Simulation summary

Compound; Space group; Case; Method; Result
CdZn2Se3(010) slab; #44; thickness t = 18.7 Å; PBEsol+D3(BJ); surface energy 0.75 J/m2
Cd5ZnS3Se3; P3m1; neutral S vacancy (site 1 of 3), 48-atom cell; PBEsol; "theoretical widest gap near the Fermi level 0.920 eV; theoretical gap between filled and empty levels 0.920 eV"